Calculated properties

At the r2SCAN+rVV10 level, CuHgAlI6 in C2 shows a formation energy per atom of -0.47 eV atom⁻¹.
At the r2SCAN, by a search for non-collinear orders level, ThMn2 in Fd-3m shows a total magnetization from a noncollinear calculation of 0.00 μB per formula unit.
According to a learned potential, harmonic, on a structure that the potential relaxed and DFT didn't, RbAuF4 in C2/m has a minimum optical mode frequency at Γ from a machine-learning force field (MLFF, imaginary modes negative) of 91 1/cm, a MLIP highest zone-center phonon frequency without the non-analytical correction of 606 1/cm, a lowest phonon frequency at cell-doubling wavevectors from a machine-learning potential (negative if imaginary) of 19 1/cm, a MLIP minimum phonon frequency ω_min (negative if imaginary, otherwise 0) of 0 1/cm, a maximum phonon frequency (machine-learning potential) of 649 1/cm and a MLIP-predicted mean phonon wavenumber of 244 1/cm.
At the r2SCAN+U level, Li5Fe3Si2O10 in P-1 shows a formation energy per atom of -2.27 eV atom⁻¹.
According to r²SCAN, NaYTc2O6 in Pmc21 has a calculated band gap of 1.31 eV.
According to r²SCAN, TiNbBe4 in F-43m has a theoretical density of 4.32 g cm⁻³, an energy relative to competing phases of 30 meV atom⁻¹, a cohesive energy of 4.60 eV atom⁻¹ and a N(EF) of 0.24 per eV per atom.
According to r2SCAN+U, LiVF3 in Cmc21 has a formation energy per atom of -3.00 eV atom⁻¹.
At the PBE level, LaMgPd in P-62m shows a formation energy per atom of -0.66 eV atom⁻¹.